DFT results

| formula | method | remark | log10 k$_{uni}$ (s⁻¹) in the high-pressure limit at 200 °C | log10 k$_{uni}$ (s⁻¹) in the high-pressure limit at 300 °C | log10 k$_{uni}$ (s⁻¹) in the high-pressure limit at 400 °C |
|---|---|---|---|---|---|
| gas-phase reaction ZnCl(NEt2) → ZnCl(NHEt) + C2H4 | transition-state theory on ωB97M(2)//PBE0-D3(BJ) | not checked against measurements | -17.4 | -12.0 | -8.1 |
| gas-phase reaction In(OiPr) → InH + Me2CO | transition-state theory on PBE0-D3(BJ)//ωB97M-V | not checked against measurements; the saddle lies below the separated products | -0.1 | 2.2 | 3.8 |
| the gas-phase reaction B(NEt2)3 → B(NHEt)(NEt2)2 + C2H4 | transition-state theory on ωB97M-V//PBE0-D3(BJ) | not checked against measurements | -19.0 | -13.2 | -9.2 |
| gas-phase reaction AlMe2(NHtBu) → AlMe2(NH2) + Me2C=CH2 | transition-state theory on PBE0-D3(BJ) | not checked against measurements | -18.6 | -13.0 | -9.0 |
| the gas-phase reaction SiH2(NHtBu)2 → SiH(NHtBu) + tBuNH2 | transition-state theory on ωB97M-V//PBE0-D3(BJ) | not checked against measurements | -19.2 | -13.5 | -9.5 |
| gas-phase reaction As(NEt2)3 → AsH(NEt2)2 + EtN=CHMe | transition-state theory on ωB97M(2)//PBE0-D3(BJ) | not checked against measurements | -21.3 | -15.2 | -10.9 |
| gas-phase reaction Zr(NHtBu)(NMe2)3 → Zr(NH2)(NMe2)3 + Me2C=CH2 | transition-state theory on ωB97M(2)//PBE0-D3(BJ) | not checked against measurements | -18.4 | -12.9 | -9.0 |
| gas-phase reaction Te(OMe)2 → TeH(OMe) + HCHO | transition-state theory on ωB97M(2)//PBE0-D3(BJ) | not checked against measurements | -8.5 | -4.7 | -2.0 |
| gas-phase reaction BiH2(NEtMe) → BiH3 + MeN=CHMe | transition-state theory on ωB97M-V//PBE0-D3(BJ) | not checked against measurements | -14.3 | -9.4 | -6.0 |
| gas-phase reaction SnH3(NHMe) → SnH4 + HN=CH2 | transition-state theory on CCSD(T)//PBE0-D3(BJ) | not checked against measurements | -18.0 | -12.6 | -8.8 |
| gas-phase reaction SnH3(iPr) → SnH4 + propene | transition-state theory on PBE0-D3(BJ) | not checked against measurements | -23.8 | -17.3 | -12.7 |
| the gas-phase reaction GeMe3(NEtMe) → GeMe3(NHMe) + C2H4 | transition-state theory on CCSD(T)//PBE0-D3(BJ) | not checked against measurements | -15.5 | -10.5 | -7.0 |